First-principles data

We ran MACE-MPA-0 (machine-learned potential) on Hf2SnSiO8 (space group I-4m2) and found that its V/N is 12.3 Å³ per atom.